{"compound": "a-SiO2 with a surface OH coverage of 4.1 per nm²", "system": "reaction O-H* + HfCl4 → O-HfCl3* + HCl at a full inhibitor layer of CF3COOH (bound by CF3COOH + OH* → C2O2F3* + H2O; 3.4 per nm²), less one molecule per cell,, A = 1.45 nm², P = 10 Pa", "method": "transition-state theory on ωB97M-V//r²SCAN+rVV10", "remark": "not checked against measurements; one patch of a glass that a learned potential made; the slab has a lower form; with estimated vibrations", "Arrhenius activation energy of the reaction from the adsorbed state (250 °C) [eV]": 0.68, "log10 of the rate constant of the reaction from the adsorbed state in s⁻¹ (250 °C)": 6.6, "log10 of the reverse rate constant in s⁻¹ (250 °C)": 11.5, "log10 of the reaction probability per collision (250 °C)": -1.1}